Computed values

Task: estimate the r2SCAN+rVV10 result for rhombohedral BaAl$_2$SnO$_6$ (space group R32, rhombohedral) (remark: doubtful: it includes the strain energy of another functional's geometry).
Answer: formation energy per atom -2.7 eV/atom

Task: estimate the SCAN result for LiSi2N3 (space group Cmc21) (remark: doubtful: it includes the strain energy of another functional's geometry).
Answer: formation energy per atom -1.3 eV/atom

Q: What does PBE+D3(BJ) give for Ge3Si3N8 (space group R-3m)?
A: The formation energy per atom is -0.6 eV/atom.

Task: estimate the PBEsol result for Ti3W2Al11 (space group P4mm).
Answer: formation energy per atom -0.3 eV/atom

Q: What does PET-OMAD-S (machine-learned potential) give for an atomically thin sheet of Bi$_3$SbS$_6$?
A: The formation energy per atom is -0.3 eV/atom.

Task: estimate the LDA result for monoclinic Cu$_2$OF$_2$ (space group C2/m, monoclinic) (remark: doubtful: it includes the strain energy of another functional's geometry).
Answer: formation energy per atom -1.2 eV/atom

Q: What does PET-OMAD-S (machine-learned potential) give for Ti$_3$C$_2$Al MAX phase?
A: The formation energy per atom is -0.8 eV/atom.

Measurements on GaN (P63mc) find a formation enthalpy of -160 kJ/mol.
Q: What does PET-OMat-S (machine-learned potential) give for wurtzite gallium mononitride (space group P6$_3$mc, hexagonal)?
A: The formation energy per atom is -0.5 eV/atom.

Q: What does MACE-MPA-0 (machine-learned potential) give for hexagonal MgIn$_2$SiO$_6$ (space group P-6m2, hexagonal) (remark: doubtful: it includes the strain energy of another functional's geometry)?
A: The formation energy per atom is -2.1 eV/atom.

In the lab, TiO2 (phase not stated) shows a formation enthalpy of -944.7 kJ/mol, or -3.264 eV/atom (298 K).
Task: estimate the MS2 result for TiO2 (space group P42/nmc).
Answer: formation energy per atom -3.0 eV/atom

Q: What does MACE-MPA-0 (machine-learned potential) give for monoclinic Cu$_3$GeO$_4$ (space group Cm, monoclinic) (remark: doubtful: it includes the strain energy of another functional's geometry)?
A: The formation energy per atom is -0.7 eV/atom.

Q: What does r2SCAN+SOC give for trigonal HfW$_5$N$_6$ (space group P-31m, trigonal) (remark: doubtful: it includes the strain energy of another functional's geometry)?
A: The formation energy per atom is -0.4 eV/atom.

Q: What does LDA give for rhombohedral LaLuScAlO$_6$ (space group R3, rhombohedral) (remark: doubtful: it includes the strain energy of another functional's geometry)?
A: The formation energy per atom is -3.6 eV/atom.

Q: What does LAK give for rhombohedral Sc$_2$Y$_3$In$_3$O$_{12}$ (space group R3, rhombohedral) (remark: doubtful: it includes the strain energy of another functional's geometry)?
A: The formation energy per atom is -3.2 eV/atom.

Task: estimate the LDA result for Hf2N2O (space group I4/mmm) (remark: doubtful: it includes the strain energy of another functional's geometry).
Answer: formation energy per atom -2.5 eV/atom

Experiment gives FeB (Pnma) a formation enthalpy of -71.2 kJ/mol (orthorhombic).
Q: What does PBEsol give for beta-FeB (space group Pnma)?
A: The formation energy per atom is -0.4 eV/atom.

Task: estimate the optB88-vdW result for orthorhombic ordered Zr$_{0.5}$Ti$_{0.5}$Si$_2$ (space group F222, orthorhombic) (remark: doubtful: it includes the strain energy of another functional's geometry).
Answer: formation energy per atom -0.4 eV/atom

Q: What does PBEsol give for monoclinic CrMoN$_2$ (space group Cm, monoclinic)?
A: The formation energy per atom is -0.2 eV/atom.

Q: What does AM05 give for HfSnSe4 (space group Imma) (remark: doubtful: it includes the strain energy of another functional's geometry)?
A: The formation energy per atom is -0.8 eV/atom.

Q: What does SevenNet-l3i5 (machine-learned potential) give for KLaTi2O6 (space group P4/mmm)?
A: The formation energy per atom is -3.1 eV/atom.

Q: What does rSCAN give for cubic ScPb$_2$TaO$_6$ (space group Fm-3m, cubic) (remark: doubtful: it includes the strain energy of another functional's geometry)?
A: The formation energy per atom is -2.6 eV/atom.

Task: estimate the PET-MAD-S 1.6 (machine-learned potential) result for trigonal AlBN$_2$ (space group P3m1, trigonal) (remark: doubtful: it includes the strain energy of another functional's geometry).
Answer: formation energy per atom -0.7 eV/atom

Q: What does PBEsol give for Ba3ZrSn2O9 (space group P-3m1) (remark: doubtful: it includes the strain energy of another functional's geometry)?
A: The formation energy per atom is -2.7 eV/atom.

Task: estimate the PBEsol result for tetragonal Ba$_2$LaCu$_2$NbO$_8$ (space group P4/mmm, tetragonal).
Answer: formation energy per atom -2.5 eV/atom